Calculated properties

Task: estimate the r2SCAN with spin–orbit coupling result for Ti<sub>3</sub>SnO<sub>8</sub> (space group P2, No. 3).
Answer: hole-band spin splitting 0.00 meV and spin splitting of the conduction band 0.00 meV